DFT results

GLLB-SC run on Ge2STe (Cm), +2% biaxial strain in the (001) plane, other dimensions held finished: mean electron effective mass = 0.26 electron masses
LDA run on In2Al3BN6 (Cm), on the lattice of Ga2Al3BN6 finished: mean electron effective mass = 0.35 electron masses
PBEsol run on ordered Cd0.75Zn0.25Se0.25Te0.75 (R3m), pressure: 1 GPa finished: mean electron effective mass = 0.06 electron masses
optB88-vdW run on Sb2Te3 (Pnma), +1.2% uniaxial strain along [001] (remark: doubtful: the k-points may have missed a band edge, or a crossing of bands) finished: mean electron effective mass = 0.10 electron masses
r²SCAN run on Ta2O5 (Pmm2), +1% uniaxial strain parallel to [001] finished: mean electron effective mass = 0.60 electron masses
PBEsol run on Zr2N2O (I4/mmm) (remark: doubtful) finished: mean electron effective mass = 0.32 electron masses
PBEsol run on ordered Sc0.5In0.5N (C2/m), (001) plane strained biaxially by +1.5% (remark: doubtful) finished: mean electron effective mass = 0.17 electron masses
PBEsol run on thenardite (Na2SO4), +3% (001) biaxial strain, out-of-plane dimension fixed finished: mean electron effective mass = 0.53 electron masses
AM05 run on ordered AlP0.5As0.5 (Cm) (remark: doubtful) finished: mean electron effective mass = 0.32 electron masses
PBEsol run on Mg4Cd3O7 (Imm2), -1% uniaxial strain parallel to [010] finished: mean electron effective mass = 0.24 electron masses
PBE run on HgCdPCl (Pmm2), (010) plane strained biaxially by +1.2% finished: mean electron effective mass = 0.19 electron masses
PBE run on ScCuF4 (R-3m) finished: mean electron effective mass = 0.60 electron masses
optB88-vdW run on Hf3ZrO8 (Amm2), +1.6% uniaxial strain along [100] finished: mean electron effective mass = 0.96 electron masses
GLLB-SC run on Ga3PAs2 (Pmm2), (100) plane strained biaxially by +3% finished: mean electron effective mass = 0.05 electron masses
TPSS run on GeSi3O8 (Cmmm) finished: mean electron effective mass = 0.41 electron masses
LDA run on K2FCl (P4/mmm) finished: mean electron effective mass = 0.48 electron masses
LDA run on SnTiBa2O6 (P4/mmm), (001) plane strained biaxially by -0.5% finished: mean electron effective mass = 0.27 electron masses
RPBE run on ordered AlAs0.25Sb0.75 (Cm) (remark: doubtful) finished: mean electron effective mass = 0.13 electron masses
PBE run on ordered SnS1.75Se0.25 (R3m), +0.75% uniaxial strain parallel to [1-100] finished: mean electron effective mass = 0.43 electron masses
PBE run on ordered Na0.5Li0.5S (P63/mmc), +1.6% uniaxial strain parallel to [1-100] finished: mean electron effective mass = 0.39 electron masses
r²SCAN run on Cd4Zn2SeTe5 (Pmm2) finished: mean electron effective mass = 0.10 electron masses
LDA+U run on InCu2ScO4 (C2/m) finished: mean electron effective mass = 0.47 electron masses
PBE run on BiTlBr4 (Cmmm) finished: mean electron effective mass = 0.39 electron masses
PBE run on ordered W0.5Mo0.5Se0.75S0.25Te, atomically thin sheet finished: mean electron effective mass = 0.66 electron masses
SCAN run on ordered WS1.25Se0.75 (Pm) (remark: doubtful) finished: mean electron effective mass = 0.49 electron masses
r²SCAN run on Pb2BiKO6 (I-42m) finished: mean electron effective mass = 2.66 electron masses
LDA run on Zr2CaPbO6 (P4/mmm) (remark: doubtful) finished: mean electron effective mass = 0.69 electron masses
r²SCAN run on huntite-type Fe3LaB4O12 (remark: not the ground state; doubtful) finished: mean electron effective mass = 7.86 electron masses
rSCAN run on H (Cmmm), [010]–[100] shear strain: +2.25% finished: mean electron effective mass = 0.78 electron masses
PBE run on HfMg2SiO6 (R3) finished: mean electron effective mass = 0.55 electron masses
PBEsol run on ordered Sc0.25In0.75N (Cm), +2.4% (001) biaxial strain, out-of-plane dimension fixed finished: mean electron effective mass = 0.10 electron masses
PBEsol run on M'-TaYO4, (100) plane strained biaxially by -1% finished: mean electron effective mass = 1.66 electron masses